Simulation summary

Q: What does r2SCAN+rVV10 give for a surface Ta atom (bonded to 10 Ta, and to O and C of the adsorbate; 0.1 Å above the adsorbate-free surface's top heavy atom; one of 5 alike) beside reacted W(CO)6 (split into C5O5W (on Ta) and CO (on Ta)) on bare Ta(110) surface (adsorption density 0.81 nm⁻²) (remark: other products may be lower)?
A: The smallest bond length d(Ta–Ta) is 2.81 Å, the longest Ta-Ta bond distance is 3.38 Å, the d(Ta–O_ads) is 2.22 Å and the d(Ta–C_ads) is 2.37 Å.